Calculated properties

crystal	symmetry	system	theory	remark	result
CoSi	P2$_1$3, No. 198	Ga$_{Co}$	r²SCAN	not checked against measurements; may not be converged with the cell's size	formation energy relative to that of Ga's most stable site (extreme Co-rich limit, where a native defect costs no energy) 3.87 eV; formation energy relative to that of Ga's most stable site (extreme Si-rich limit, where a native defect costs no energy) 0.51 eV; formation energy relative to that of Ga's most stable site (chemical potentials midway between their two extremes) 2.19 eV
ScAl$_3$	Pm-3m, No. 221	Ga$_{Sc}$	r²SCAN	not checked against measurements	formation energy relative to that of Ga's most stable site (extreme Al-rich limit, where a native defect costs no energy) 0.39 eV; formation energy relative to that of Ga's most stable site (extreme Sc-rich limit, where a native defect costs no energy) 3.85 eV; formation energy relative to that of Ga's most stable site (chemical potentials midway between their two extremes) 2.12 eV